Calculated properties

According to r2SCAN with a full core hole, an O atom (neighbours In at 2.07 Å (which has 5 O), In at 2.07 Å (5 O), In at 2.12 Å (5 O); 2.74 Å from the defect) at an O vacancy (charge +2; the missing O was bonded to 1 In, 1 Ga and 1 Zn; nearest metals Zn at 2.4 Å, Ga at 2.7 Å, In at 2.8 Å, Zn at 3.2 Å and Zn at 3.3 Å) in In-Ga-Zn oxide (amorphous, 5:1:6 metal atomic ratio) (remark: such values missed their lab check; a learned potential made the glass) has an O K-edge absorption onset shift relative to the same atom without the defect of -0.16 eV and a centre-of-gravity shift of the O K-edge absorption spectrum with respect to the same atom in the defect-free cell of 0.17 eV.
At the DFT (r2SCAN) level, sodium interstitial in amorphous Si₃N₄ (Fermi level in the centre of the gap) (remark: not checked against measurements; a learned potential made the glass; the guest binds to a flaw of the glass in some cells) shows an energetically favoured charge state of 1 e.
At the r2SCAN on HSE06 geometries level, an As–C defect pair (AsSi–CSi) in alpha-quartz SiO₂ (charge 0, spin 1/2, about C1 symmetry, nucleus: O with 1 Si at 1.62 Å and 1 As at 1.81 Å, 1.81 Å from the atom with the most spin) (remark: this charge is never the stable one) shows a nuclear quadrupole coupling constant of ¹⁷O of -6.44 MHz and a spin density integrated over the atom's Voronoi cell of 0.205 electrons.
According to HISS, model 2 of the a-SiO₂/a-InGaZnO₄ interface with a nearby O vacancy and added H (0.4 Å into the a-SiO₂ from interface 1) (remark: one site in one model; includes a wider rearrangement of the stack; the passivant doesn't stay bonded at the defect; an unsure charge correction; its depth differs with its charge; not checked against measurements) has a binding energy E_b referenced to an isolated H atom, positive for a bound state, for the Fermi level at the valence band maximum of amorphous InGaZnO₄ of 6.73 eV and a H binding energy with E_F at midgap of a-InGaZnO₄ (free-atom reference, positive = bound) of 4.95 eV.
At the r2SCAN-D4//ωB97X-D3(BJ) level, electron-impact ion-pair formation from gas-phase WH₂F₄ giving WH₂F₃⁺ and F⁻ (remark: not checked against measurements) shows a thermodynamic threshold energy at 0 K of 10.24 eV.
According to ωB97M-V//ωB97X-D3(BJ), electron-impact ion-pair formation from gas-phase C₂F₄ giving C₂F₃⁺ and F⁻ (parent molecule: tetrafluoroethylene) (remark: not checked against measurements; a ground state's spin is unsure) has a thermodynamic threshold energy at 0 K of 12.03 eV.
According to r2SCAN + Landauer transport, hydrogen at the Σ17 (530) symmetric grain boundary with tilt axis [001] in body-centred cubic molybdenum (interstitial segregant, 3.46 atoms/nm² of boundary) (remark: this method missed its lab check on pure metals' clean boundaries; the solute changed the boundary's structure; may not be converged) has an additional specific resistance due to the solute of -0.017 fΩ m², a specific resistance of 0.843 fΩ m², a mean electron reflection probability of 50.3 % and an area-normalized Landauer conductance of 0.5961 ×10¹⁵ S/m².
At the scalar-relativistic LDA level, a neutral C atom interacting with a neutral Mg atom in vacuum (lowest electronic state found, unrestricted calculation) (remark: unlike r2SCAN's) shows a net number of unpaired electrons at 0.7 Å of 0.00 and a net number of unpaired electrons at 1.1 Å of 0.00.
At the rev-vdW-DF2//r2SCAN+rVV10 level, a neutral O atom on N's site in clean GaN(0001)-(2×2) surface with Ga adatoms (slab model with a 1.05 nm² lateral cell) (remark: r2SCAN+rVV10 missed its lab check; may include the trapping of the dopant's carrier; the polar slab has an unscreened field) shows a ΔE_seg(L6→L2), negative for favourable segregation of -1.25 eV and a ΔE(6→4), negative when favorable of -0.23 eV.
According to DD-r2SCAN, Al on Ge's site in alpha-quartz GeO2 (space group P3121) (in its lowest form at each charge) (remark: the supercell may bias an open shell's anisotropy; not checked against measurements) has a change in formation energy per unit tensile biaxial strain in the (001) plane for charge state +1 with the Fermi level at the valence band maximum of -12 meV/%, a rate of change of the formation energy with uniaxial-stress tensile strain along [100], q = +1, Fermi energy at the valence band edge, lowest value over orientations of -4 meV/% and a maximum strain derivative of the defect formation energy over orientations, uniaxial tension along [100], charge state +1, Fermi level at the VBM of -4 meV/%.
According to CCSD(T) with measured sublimation enthalpies and rev-vdW-DF2's formation energy of the solid, the reaction 11 AlH3(N(CH3)3)(g) + RuF5(g) → RuAl6(s) + 5 AlF(g) + 11 N(CH3)3(g) + 33/2 H2(g) has a 298 K reaction enthalpy of -6.60 eV.
According to ωB97X-D3(BJ), gaseous As4 (name: tetraarsenic) has a harmonic normal-mode frequency no. 1 of 6 counted from the lowest of 232 cm⁻¹, a harmonic normal-mode frequency no. 2 of 6 counted from the lowest of 232 cm⁻¹, a harmonic normal-mode frequency no. 3 of 6 counted from the lowest of 299 cm⁻¹, a harmonic normal-mode frequency no. 4 of 6 counted from the lowest of 299 cm⁻¹, a harmonic normal-mode frequency no. 5 of 6 counted from the lowest of 299 cm⁻¹ and a harmonic normal-mode frequency no. 6 of 6 counted from the lowest of 402 cm⁻¹.
According to rev-vdW-DF2, CHCCHCC adsorbed on the Al/Rh-terminated RhAl(110) surface has a net charge of the adsorbed species by Bader analysis of -1.51 e, a change in work function due to adsorption of one adsorbate per 1.01 nm² of -0.46 eV and a highest harmonic wavenumber of the adsorbate of 3033 cm⁻¹.
According to r2SCAN+rVV10, a gain peak (mostly the antisymmetric N-H stretch of hydrogen-bonded NH2 bonded to Si) in the infrared difference spectrum (after less before, reacting groups only, field normal to the surface, 20 cm-1 line width) of the step N-H* + Hf(NEtMe)4 → N-Hf(NEtMe)3* + HNEtMe on β-Si₃N₄(0001) surface terminated with 6.0 NH₂ and 6.0 NH per nm² (computational cell 1.5 nm² in area) (remark: not checked against measurements; the product may have lower forms) has an IR intensity gained per cell (single-line equivalent at equal height) of 18 km/mol.
At the r2SCAN+rVV10 level, AlMe3 adsorbed on Si(100)-(2×1), with one OH and one H on each dimer, and every OH on the same side of the row (molecular adsorption, coverage 0.85 nm⁻²) (remark: at best metastable, as a reacted form is lower in r2SCAN+rVV10) shows a surface deformation energy of 0.16 eV, an E(adsorbate in adsorbed geometry) − E(relaxed free adsorbate) of 0.29 eV, a ΔE_int of the deformed adsorbate and slab of -1.75 eV and a nonlocal dispersion component of E_ads of -0.32 eV.
At the transition-state theory on r2SCAN+rVV10 level, the reaction HfCl4 → HfCl3* + Cl* at a full inhibitor layer of pyridine (bound by pyridine → C5H4N* + ½ H2; 4.7 per nm²), less one molecule per cell, on bare Cu(111) (1.48 nm² cell, gas at 10 Pa) (remark: not checked against measurements; from a constrained structure, not a true saddle; the inhibitors move aside, over an unknown barrier; the top may be a constrained point on the way into the layer; with estimated vibrations) shows an Arrhenius activation energy of the reaction from the adsorbed state at 250 °C of 0.14 eV, a lg(A/s⁻¹) for the forward reaction of the adsorbed reactant, T = 250 °C of 13.5, a log10 of the first-order rate constant for reaction of the adsorbed species, in s⁻¹, at 250 °C of 12.1, a log10 of the backward rate constant (s⁻¹) at 250 °C of 11.6 and a log10(forward TOF / s⁻¹) at 250 °C, without the back reaction of 4.1.
At the transition-state theory with Eckart tunneling on ωB97M-V//ωB97X-D3(BJ) level, the gas-phase reaction HF + SiH(OSiH3)3 → H2 + SiF(OSiH3)3 (second reactant: a molecular model of a hydride; surface modeled: silica) (remark: not checked against measurements) shows a common logarithm of the limiting high-pressure reaction probability per collision at 100 °C of -19.6, a common logarithm of the limiting high-pressure reaction probability per collision at 200 °C of -16.3, a common logarithm of the limiting high-pressure reaction probability per collision at 300 °C of -14.1 and a common logarithm of the limiting high-pressure reaction probability per collision at 400 °C of -12.6.
At the B2GP-PLYP-D3(BJ)//ωB97X-D3(BJ) level, gaseous CO2 (name: carbon dioxide) shows an ionization energy without geometry relaxation of 14.00 eV and an adiabatic ionization energy (AIE) of 13.90 eV.
At the HSE06 on r2SCAN+rVV10 geometries level, Mg-doped monoclinic HfO₂ (P21/c) with Mg on 3.12% of cation sites and charge-compensating vacancies on 1.56% of O sites (polar-phase (111) in-plane lattice, ε_∥ = -1%, this phase in its lowest-energy epitaxial orientation, single quasirandom Hf₃₁MgO₆₃ supercell) (remark: not checked against measurements; the monoclinic phase is strongly distorted) shows an energy above the polar Pca2_1 film of -4.0 meV per formula unit.
According to HSE06//r2SCAN+rVV10, the removal of one surface atom as H2O(g) on pristine rutile TiO₂(110) after adsorption of 5.2 HF/nm² (periodic surface cell, 1.15 nm² in area) (remark: not checked against measurements; a rebuilt layer, which a real surface needn't reach; an upper bound; sensitive to the slab's thickness) has a ΔE_removal at the most favorable site found, with any ligands drawn from the surface of 0.88 eV.
According to PBE0-D3(BJ), the gas-phase reaction BaCp2 + H2O → BaCp(OH) + CpH (remark: not checked against measurements; the saddle lies below the separated products; the barrier from the reactants' complex may be much higher) has a one-step activation enthalpy at 298 K relative to the separated reactants of 20.1 kJ mol⁻¹ and a ΔS‡ (298 K, 1 bar), one step, relative to separated reactants of -146 J/(mol K).
At the transition-state theory on ωB97M-V//r2SCAN+rVV10 level, the reaction BCl3(g) + H* → BCl2* + HCl(g) (exchange with a surface group; the two bonds swap partners) at a surface Ge atom next to Si on H-covered Si(001)-2×1 (2.36 nm² cell) (remark: not checked against measurements) shows a log10 of the gas-surface reaction rate in s⁻¹ per free site at a reactant gas pressure of 1 Torr and 400 °C of -7.9, a log10 of the gas-surface reaction rate in s⁻¹ per free site at a reactant gas pressure of 1 Torr and 600 °C of -5.5, a log10 of the gas-surface reaction rate in s⁻¹ per free site at a reactant gas pressure of 1 Torr and 800 °C of -3.9, a log10 of the gas-surface reaction rate in s⁻¹ per free site at a reactant gas pressure of 1 Torr and 1000 °C of -2.8, a log10 of the rate coefficient in s⁻¹ for crossing the barrier out of the adsorbed state at 400 °C of 0.4 and a log10 of the rate coefficient in s⁻¹ for crossing the barrier out of the adsorbed state at 600 °C of 3.2.
At the hybrid DFT (HSE06) level, Hf₀.₅Zr₀.₅O₂:(Gd,F) in the polar Pca2₁ phase, 3.12% cation-site Gd and 1.56% anion-site F (mechanically free, single Zr₁₆Hf₁₅GdO₆₃F SQS, monodomain, long axis as 1, polarization as 3, sign of P taken from the fluorite reference) (remark: not checked against measurements) shows an elastic stiffness coefficient c44 (Voigt notation) of 92 GPa, an elastic stiffness coefficient c55 (Voigt notation) of 84 GPa and an elastic stiffness coefficient c66 (Voigt notation) of 124 GPa.
At the TASK level, interstitial hydrogen near the interfaces of a Hf₀.₅Zr₀.₅O₂/SiO₂ bilayer dielectric on Si(001) (2.8 Å into the amorphous SiO2 from interface 3, the second interface of SiO2 with Hf0.5Zr0.5O2, bonded to 1 O at charge +1, bonded to 1 Si at charge -1) (remark: one site in one model; shallow levels aren't counted; includes a wider rearrangement of the stack) shows a stable charge state q for E_F = E_V (Si) of 1 e and a thermodynamically stable charge state for E_F at the Si CBM of -1 e.